Task: estimate the DFT-r2SCAN result for Ga₈Gd₇LuO₂₄ (space group Cm, no. 8) (remark: the magnetic order is undecided).
Answer: largest atomic magnetic moment 6.86 μ_B, saturation magnetization 0.18 T and ferromagnetic stabilization energy relative to the lowest competing magnetic order -2 meV per magnetic atom

Task: estimate the DFT-r2SCAN result for Sc8RuV7O32 (space group C2).
Answer: largest atomic magnetic moment 1.39 μ_B, saturation magnetization 0.00 T and ferromagnetic stabilization energy relative to the lowest competing magnetic order -6 meV per magnetic atom